transition-state theory on r²SCAN+rVV10 predicts that one H2O molecule in hydrogenated amorphous silicon carbon nitride (SiCN:H) with 21 at.% H (model composition Si46N32C26H28) (at one cell's bottleneck, in a ring of 4 Si, 3 C and 1 N atoms, centred 1.4 Å from the nearest atom of the undisturbed glass, closest contact H to C 1.51 Å) (remark: not checked against measurements; the glass is a bond-switching model; may hold only below about 10^1 Pa; for the intact gas, which may also react with the glass; a lower path may be missing; uncertain by an order of magnitude or more; a real film may be far more permeable) has a log₁₀ gas permeability in mol·m/(m²·s·Pa), that cell, dilute limit, 25 °C of -107.9.
RPBE on rescaled r²SCAN geometries gives N trapped at a vacancy of Pd in palladium silicide (P-62m, no. 189) (the lowest of the inequivalent Pd sites, N next to 2 Si, including the vacancy's formation, N taken from N2 gas, removed Pd referred to the pure element) (remark: not checked against measurements) an E_sol (no ZPE) of 3.17 eV and an energy of dissolution (r2SCAN ZPVE included) of 3.18 eV.